Calculated properties

formula, space group, case, theory, remark, result
ordered LaTe₀.₅S₀.₅, "P6₃/mmc, No. 194", -, HSE06, -, bulk modulus 70 GPa
Cu₆NSi₂, "Fm3̄m, No. 225", -, PBEsol, -, volume 12 Å³/atom
CuPdIn, C2/m, on the lattice of PtPdIn, LDA, -, calculated band gap 0.0 eV
Fe₂S₄Sr, "I4/m, No. 87", cell parameters taken from BaFe₂S₄, MS-PBEl, -, calculated band gap 1.3 eV
TiMo3, Fm-3m, -, HSE06, -, density of states within about 0.2 eV of the Fermi level 0.725 states/eV per atom; mean Fermi velocity 6.230 10⁵ m/s
IrLiSiZr, "F4̄3m, No. 216", -, DD-PBE0, -, calculated smallest direct gap 2.377 eV
GaGeKS₃Se, "P1, No. 1", -, PBEsol, -, mean electron mass 0.43 m_e
HfNi₅, "Cmmm, No. 65", cell parameters taken from HfPd₅, r2SCAN, -, mean distance to the nearest neighbour 2.729 Å; mean distance from the Ni site to its 12 nearest neighbours 2.798 Å
Hf2Nb2VN5, P3m1, -, HSE06, -, calculated band gap 0.0 eV
MgMnSi, "P4/nmm, No. 129", -, HSE06, doubtful, volume 18 Å³/atom
As₂BaIr, "R3̄m, No. 166", -, r2SCAN, -, volume 23 Å³/atom
Cd3Pb2STe4, R3m, -, r2SCANh+SOC, -, volume 37 Å³/atom
CaFePtSi₂, "I4̄m2, No. 119", -, optPBE-vdW, -, volume 16 Å³/atom
Cu₂GeMgTe₄, "I4̄2m, No. 121", under biaxial strain of +4.5% in the (001) plane, B1WC, -, calculated smallest direct gap 0.717 eV
Bi₃InSe₃Te₃, "R3m, No. 160", -, HSE06+D3(BJ), -, calculated smallest direct gap 1.007 eV
CrN₃NbW, "P3m1, No. 156", -, r2SCAN, not the ground state; doubtful, volume 10 Å³/atom